Simulation summary

MgBeSn2P4 [I-4] by DFT-r2SCAN → static dielectric constant 11.5
Sr2AuO2Br [R-3m] by BLYP → static dielectric constant 9.0
SnPb3Cl8 [Cm] by DFT-PBEsol → static dielectric constant 21.2
LiAlI4 [I-4] by DFT-r2SCAN → static dielectric constant 4.5
Zn6Se5S [P31m] by DFT-r2SCAN → static dielectric constant 9.1
HgZn3S3Se [R3m] by DFT-PBEsol (remark: doubtful) → static dielectric constant 11.8
AlPS2Se2 [P1] by DFT-PBEsol → static dielectric constant 8.9
LiCuGa2SeS3 [P1] by DFT-PBEsol → static dielectric constant 9.7
IrAsS [Pca21] by DFT-PBEsol → static dielectric constant 19.2
BeZn3SeTeS2 [Pmm2] by DFT-PBEsol (remark: doubtful) → static dielectric constant 10.0
CdMg2Se3 [Immm] by DFT-PBEsol (remark: doubtful) → static dielectric constant 23.5
KHg2InSe4 [I222] by DFT-PBEsol → static dielectric constant 11.0